Computed values

Y2N (space group #164), (01-11) surface plane
functional: r2SCAN+rVV10
work function φ: 3.07 eV